## Mo3Al in Pm-3n, C trapped at a vacancy of Al, C next to 6 Mo
DFT-r2SCAN results
shortest C-Mo interatomic distance: 2.19 Å
d(C–V_Al) with the vacancy at the nearest ideal Al site: 0.78 Å